Within r²SCAN, HgZnSeTe [P3m1, No. 156] is found to have a lattice constant a of 4.339 Å, a lattice constant c of 21.32 Å, a density of 6.774 g/cm³ and a mean distance to the nearest neighbour of 2.588 Å.

Mg3Al2Se6 [R3] was studied in HSE06, where its lattice constant a equals 7.162 Å, its lattice constant c equals 19.68 Å, its density equals 3.423 g/cm³ and its mean distance to the nearest neighbour equals 2.428 Å.

Within r²SCAN, Zn4Cu3Ag [P4/mmm, No. 123] is found to have a lattice constant a of 3.973 Å, a lattice constant c of 6.713 Å, a density of 8.776 g/cm³, a mean distance to the nearest neighbour of 2.569 Å, a shortest distance from Ag to its first shell of neighbours of 2.668 Å and a longest distance from Ag to its first shell of neighbours of 2.809 Å.

Within PBEsol, IrCo3Fe2Ti6 [I4mm, No. 107] (ε_biax = -4.5% in the (110) plane) is found to have a lattice constant a of 4.222 Å, a lattice constant c of 17.04 Å, a density of 8.443 g/cm³, a mean distance to the nearest neighbour of 2.526 Å, a shortest distance from Ir to its first shell of neighbours of 2.572 Å and a longest distance from Ir to its first shell of neighbours of 2.587 Å.